First-principles data

- TiTcS2Br2 [#44]: r²SCAN+rVV10 atomic volume 20.6 A^3/atom
- Sr2CrOsO6 [#124]: r²SCAN+U atomic volume 11.9 A^3/atom